Calculated properties

[PBE+D3(BJ)] Sc2SeTe2, sheet, two layers, parallel, Te over Te (remark: doubtful): valence band maximum below the vacuum level = 5.32 eV
[LDA] MoTe2, isolated sheet, 2L, θ = 180°, Te atop Mo: valence band maximum below the vacuum level = 5.01 eV
[HSEsol] SnO2, isolated sheet, bilayer, parallel stacking, O over O: valence band maximum below the vacuum level = 9.60 eV
[LDA] PtSSe, isolated sheet, two monolayers in the same orientation, selenium above sulfur (remark: doubtful): valence band maximum below the vacuum level = 6.45 eV
[r2SCAN+D3(BJ)] Sb2Se2Te, isolated sheet, bilayer, parallel stacking, Se over Se: valence band maximum below the vacuum level = 5.48 eV
[LDA] ZnSnSe2, isolated sheet, two stacked monolayers, same orientation, selenium over hollow sites (remark: doubtful): valence band maximum below the vacuum level = 6.53 eV
[HSE06] SnS2, isolated sheet, bilayer, parallel stacking, S over S: valence band maximum below the vacuum level = 7.34 eV
[r2SCAN+D3(BJ)] ordered In0.5Ga0.5Se0.5Te0.5, isolated sheet, two monolayers in the same orientation, selenium above tellurium (remark: doubtful): valence band maximum below the vacuum level = 4.90 eV
[optB88-vdW] MoS2, isolated sheet: valence band maximum below the vacuum level = 6.17 eV
[HSE06@PBE] SnSb2Se2Te2, isolated sheet, 2L, θ = 180°, Te atop Se (remark: doubtful): valence band maximum below the vacuum level = 4.98 eV
[r2SCAN+rVV10] WSe2, sheet, two layers, turned 180°, Se over Se: valence band maximum below the vacuum level = 5.32 eV
[PBE+D3(BJ)] MoSe2, isolated sheet, 180°-twisted bilayer with Se in the hollow position: valence band maximum below the vacuum level = 5.07 eV
[HSE06@PBE] PtSe2, isolated sheet, bilayer, one layer rotated by 180°, Se over deeper-lying Se (remark: doubtful): valence band maximum below the vacuum level = 5.14 eV
[rVV10] PbSe, isolated sheet, 180°-twisted bilayer with Pb in the hollow position (remark: doubtful): valence band maximum below the vacuum level = 6.11 eV
[r2SCAN] WSeTe, isolated sheet, 2L, θ = 180°, Te atop Se (remark: doubtful): valence band maximum below the vacuum level = 5.46 eV
[PBE+D3(BJ)] SnSe2, isolated sheet, two stacked monolayers, same orientation, selenium above deeper-lying selenium: valence band maximum below the vacuum level = 5.93 eV
[LDA+SOC] WSSe, isolated sheet (remark: doubtful): valence band maximum below the vacuum level = 5.79 eV
[LAK] Bi2Se2Te, isolated sheet, bilayer, parallel stacking, Se over Se: valence band maximum below the vacuum level = 5.89 eV
[LDA] GeSe, isolated sheet (remark: doubtful): valence band maximum below the vacuum level = 6.09 eV
[rev-vdW-DF2] Bi2SeTe2, isolated sheet, bilayer, parallel stacking, Te over Te (remark: doubtful): valence band maximum below the vacuum level = 5.87 eV
[rev-vdW-DF2] GaSe, isolated sheet, two monolayers in the same orientation, selenium above gallium: valence band maximum below the vacuum level = 5.69 eV
[LDA] InS, isolated sheet, bilayer, parallel stacking, S over S: valence band maximum below the vacuum level = 6.37 eV
[PBE+D4] MgCl2, sheet, two layers, parallel, Cl over Mg: valence band maximum below the vacuum level = 8.20 eV
[PBE+D3(BJ)] InTe, sheet, two layers, parallel, Te over In: valence band maximum below the vacuum level = 5.04 eV
[PBE+D3(BJ)] BiSbSTe2, isolated sheet, 2L, θ = 180°, Te atop S (remark: doubtful): valence band maximum below the vacuum level = 4.82 eV
[HSE03] GaS, isolated sheet: valence band maximum below the vacuum level = 6.74 eV
[HSE06@PBE] ordered InSe0.5S0.5, isolated sheet, two stacked monolayers, same orientation, sulfur over hollow sites (remark: doubtful): valence band maximum below the vacuum level = 6.07 eV
[SCAN] WS2, isolated sheet, bilayer, 180° twist, S on top of S: valence band maximum below the vacuum level = 5.76 eV
[PBE+D3(BJ)] ordered In0.5Ga0.5Se, isolated sheet, bilayer, 180° twist, Se on top of Se (remark: doubtful): valence band maximum below the vacuum level = 5.52 eV
[LDA] Bi2S3, sheet, two layers, parallel, S over Bi: valence band maximum below the vacuum level = 6.39 eV
[r2SCAN+rVV10] Bi2Te2S, isolated sheet, 2L, θ = 180°, Te atop S: valence band maximum below the vacuum level = 5.44 eV
[PBE] WO2, isolated sheet, bilayer, 180° twist, O on top of O: valence band maximum below the vacuum level = 6.34 eV